First-principles data

yttrium magnesium copper phosphide (YMgCuP$_2$) in P3m1 / r²SCAN / largest thickness-shear coupling k² 23.4 % / maximum effective transverse piezoelectric coefficient e$_{31}$,f 1.63 C/m² / maximum energy harvesting figure of merit 13.3 GPa
yttrium gallium oxide (YGaO$_3$) in C2/c, p-type transport / r2SCAN + spin-orbit coupling / peak thermoelectric power factor per relaxation time at 300 K 8.0 ×10¹⁰ W/(m K² s) / peak thermoelectric power factor per relaxation time at 600 K 15 ×10¹⁰ W/(m K² s) / peak thermoelectric power factor per relaxation time at 900 K 17 ×10¹⁰ W/(m K² s)
Fe3(SO4)2(OH)5·2H2O in P1 / r2SCAN+U+rVV10 / net magnetic moment μ 0.0 Bohr magnetons per atom
nickel boride (Ni$_4$B$_3$) in Pnma, 300 K / r²SCAN / frequency at 50% cumulative lattice thermal conductivity 84 cm^-1 / frequency at 90% cumulative lattice thermal conductivity 181 cm^-1
Sc11Ge10 in I4/mmm, Ge 3d core level, reference: germanium, in space group 227 / r²SCAN / Fermi-referenced E$_B$ 28.41 eV / core-level ΔE$_b$ -0.95 eV / core-level shift excluding final-state screening -0.69 eV / final-state relaxation component of ΔBE -0.25 eV
manganese platinum sulfide (Mn$_3$PtS$_8$) in R$\bar{3}$m, 600 K / r2SCAN+rVV10 / median heat-carrier speed in the most thermally conductive direction 2.4 km/s / median lifetime of the phonons responsible for heat conduction along the easiest heat-flow direction 17 ps
CuRuF5 in Imm2 / PBEsol+U / longitudinal e$_{max}$ 0.00 C/m² / longitudinal d$_{max}$ 0.0 pC/N / maximum shear piezoelectric coefficient d 0.0 pC/N / magnitude of d$_h$ 0.0 pC/N / maximum longitudinal piezoelectric voltage coefficient g$_{33}$* 0.0 mV m/N / maximum piezoelectric coupling k² for the thickness mode 0.0 %
NaCrF4 in P21/c / r2SCAN+U and HSE06 / optical dielectric constant 2.17 / ionic dielectric constant 3.30 / real part of the refractive index 1.47 / birefringence Δn 0.018 / sub-bandgap reflectance 0.037 / electronic part of the polarisability (α$_{el}$) 4.98 Å³ per formula unit